Computed values

When the H adatom on Ir(111) at an initial EtCp coverage of 2.5 nm⁻² (lateral cell area: 1.61 nm²) is calculated with rev-vdW-DF2, the shortest H–Ir bond length between adsorbate and surface is 1.60 Å.